Computed values

formula, system, theory, remark, result
clean α-Al2O3(0001), "O atom (bonded to C, and to Al of the surface) of intact adsorbed acetone, coverage 0.73 × 10¹⁴ cm⁻²", r2SCAN ΔSCF on r2SCAN+rVV10 geometries, -, initial-state component of the O 1s binding energy shift with respect to the substrate line 3.18 eV
hexagonal BN, Sc at the B position (ScB), DFT-HSE06, -, "nearest-neighbour distance d_NN of Sc (neighbour: N), charge +1 1.94 angstrom; Sc displacement from the ideal lattice site, charge state +1 1.20 angstrom; nearest-neighbour distance d_NN of Sc (neighbour: N), charge 0 1.94 angstrom; Sc displacement from the ideal lattice site, charge state 0 1.02 angstrom; nearest-neighbour distance d_NN of Sc (neighbour: N), charge -1 1.96 angstrom; Sc displacement from the ideal lattice site, charge state -1 1.06 angstrom"
SrTiO3 perovskite, "(111) film coherently strained to SrRuO3, space group C2/c", DFT (LDA), not checked against measurements; its symmetry isn't settled, strain energy E_strain relative to the zero-stress cell 1.6 meV per formula unit; ½(σ_11 + σ_22) in the film plane (positive when tensile) 0.5 GPa; applied biaxial strain (positive for tension) 0.28 %
aqueous species VOF2(OH)(H2O)⁻, "distorted trigonal bipyramidal, doublet", ωB97M-V/SMD//B3LYP-D4 with no outer waters, -, HOMO eigenvalue -9.043 eV; lowest virtual orbital energy ε_L (possibly a diffuse state) 0.813 eV; ΔG_solv (implicit solvent) -313.0 kJ mol⁻¹; magnitude of the dipole moment with the center of mass as origin 7.79 D
amorphous In-Ga-Zn-O (In:Ga:Zn = 2:1:1), "O atom (bonded to 2 In and 1 Zn at 1.95 to 2.13 Å), defect-free, melt-quenched sample 7", r2SCAN with semicore states, such values missed their lab check; a learned potential made the glass, NQCC C_Q for ¹⁷O -2.57 MHz
aqueous cleavage of the Si-O bond of Si(OH)2-O in the ring Si(OH)2O(SiH2O)2 (a cluster model of strained SiO2) by water (helped by H3PO4), "3 additional explicit water molecules, 1 M etchant, associative mechanism", B3LYP-D4/C-PCM, this method missed its lab check, free energy difference at 25 °C between the two points that fix the ωB97M-V barrier (upper minus lower) 74.3 kJ mol⁻¹
amorphous InGaZnO4 quenched at 3 K/ps, "O atom (bonded to 1 In and 2 Zn; 2.99 Å from the defect) at interstitial H (charge -1; as H on metal; nearest metals Zn at 1.8 Å, In at 2.0 Å, In at 2.4 Å, Ga at 2.7 Å and Ga at 2.7 Å)", DFT-r2SCAN, "not checked against measurements; a learned potential made the glass; usually not the lowest form at this charge; without the cell's charged background, about 0.2 eV higher per unit of positive charge; with the core hole its sign may differ", initial-state oxygen 1s core-electron binding energy minus its mean value in the film without defects -0.44 eV; change in the atom's initial-state O 1s binding energy on introducing the defect -0.17 eV
the Σ29 (520)[001] symmetric tilt grain boundary in diamond-cubic Ge, -, DFT-r2SCAN, may depend on the cell's size, "largest interstitial void radius, measured to the nearest nucleus 2.69 angstrom"